Simulation summary

Task: estimate the r2SCAN result for MgTi (P4/nmm).
Answer: plasma frequency 3.59 eV, Fermi-surface rms average of v$_F$ 4.44 ×10⁵ m/s, bulk resistivity × electron mean free path 20.5 ×10⁻¹⁶ Ω m², lowest plasma frequency ω$_p$ 2.58 eV, plasma frequency along the direction where it is highest 4.01 eV and resistivity × MFP along the best axis 16.0 ×10⁻¹⁶ Ω m²

Task: estimate the r2SCAN result for Ba2Ag3In5 (Ibam).
Answer: minimum Ag–In interatomic distance 2.80 Å and minimum Ba–In interatomic distance 3.63 Å